Task: estimate the r²SCAN+rVV10 with HSE06 band edges result for AlP (111)A on top of InSe (0001) [P-6m2].
Answer: ΔE_v (AlP relative to InSe) -1.21 eV and ΔE_c (AlP relative to InSe) -0.0509 eV

Task: estimate the r²SCAN+rVV10 result for R-3m B6P(0001) on P63/mmc MoTe2(0001).
Answer: interfacial work of separation 0.753 J/m2, minimum interfacial distance 2.40 Å and dipole-induced potential shift at the interface 0.243 eV